First-principles data

Calculations on Mg2SnS3O in Cm with r2SCAN meta-GGA yield a mean distance from the Sn site to its 2 nearest neighbours of 2.189 Å.